According to PET-OMAD-S (machine-learned potential), ScInAl2N4 (I-4) has a C44 of 95.22 GPa, a ν (Hill average) of 0.325, a polycrystalline longitudinal sound velocity of 7.484 km/s, a vt (polycrystal) of 3.813 km/s and a Debye temperature derived from elastic moduli of 548.5 K.